Simulation summary

[HISS] Si vacancy near the SiO₂/Si(111) interface, site with 4 bonded Si neighbours, 8.0 Å into Si from interface 1 (remark: one site in one model; shallow levels aren't counted; a nearby site is lower; a lower state of another sort isn't counted): stable charge state q for EF = EV (Si) = 1 e, stable charge state with the Fermi level at the conduction band minimum of Si = -2 e